PtAl2 (platinum dialuminide) (space group Fm-3m), interstitial Pt (Pt_i)
functional: RPBE + defect scattering theory
remark: not checked against measurements; spin-orbit coupling would change it
residual resistivity in the dilute limit: 4.21 μΩ cm per at.%

corundum (aluminum oxide), Al-site Ca (Ca_Al), spin state with total moment 3 μB for defect charge +2 and 2 μB for defect charge +1
functional: DD-r2SCAN + one-dimensional multiphonon theory with HSE06 coupling
remark: the spin is unsure; the carrier changes its orbital on the way; from an extrapolated curve; such values missed their lab check badly, and real capture can be far faster
direct multiphonon capture cross-section at 300 K (hole capture at charge +1): 2.6e-18 cm²

decomposition of surface-bound BN(CH3)2 to surface-bound N(CH3)2 and boron adatom on Mo(111)
functional: harmonic transition-state theory on optB88-vdW//rev-vdW-DF2
remark: the same calculation in rev-vdW-DF2 missed its lab check on barriers
log10 of the forward rate constant in s⁻¹ (200 °C): 2.2
log10 of the forward rate constant in s⁻¹ (300 °C): 4.2
log10 of the forward rate constant in s⁻¹ (400 °C): 5.5

gas-phase reaction YCp2(OiPr) → YCp2 + OiPr
functional: a collision-limit estimate on r2SCAN-D4//PBE0-D3(BJ)
remark: not checked against measurements
log10 of an upper bound on the high-pressure rate constant in s⁻¹ (200 °C): -32.3
log10 of an upper bound on the high-pressure rate constant in s⁻¹ (300 °C): -23.3
log10 of an upper bound on the high-pressure rate constant in s⁻¹ (400 °C): -16.9

amorphous Al2O3 capacitor with TiN(001) electrodes and 5.2 excess O atoms per nm², Al atom (bonded to 5 O at 1.78 to 2.09 Å; 2.1 Å from the defect's centre; 3.8 Å into the amorphous Al2O3 from the electrode's outer plane) at interstitial H (2.5 Å into the amorphous Al2O3 from the electrode's outer plane) in a stack
functional: LAK ΔSCF on r2SCAN geometries
remark: atoms' shifts narrowly missed their lab check; one small model of the interface; the stack has a lower, rebuilt form; the frozen core made Al's shifts 12% off in test molecules
core-level Al 2p binding-energy shift (relative to the same atom without the defect): 0.83 eV

free pair of neutral calcium and barium atoms, most stable electronic state found, E = 0 for the dissociated atoms
functional: scalar-relativistic LDA
remark: not checked against measurements
interaction energy (0.25 Å apart): 11236.6 eV
interaction energy (0.3 Å apart): 7231.6 eV
interaction energy (0.35 Å apart): 4880.4 eV
interaction energy (0.4 Å apart): 3437.8 eV
interaction energy (0.45 Å apart): 2507.1 eV
interaction energy (0.5 Å apart): 1862.6 eV

BuSH adsorbed on Si(100)-(2×1), with one H on each dimer atom, undissociated, 0.85 molecules/nm²
functional: HSE06-D3//r2SCAN+rVV10
remark: not checked against measurements
adsorption energy (negative if bound): -0.49 eV

cyclo[C(CHCH)CHCHCHCH](ads) on Ru(10-11)
functional: rev-vdW-DF2
net Bader charge on the adsorbate: -0.76 e
work function change on adsorption (one adsorbate per 0.93 nm²): -0.91 eV
highest harmonic wavenumber of the adsorbate: 3113 cm-1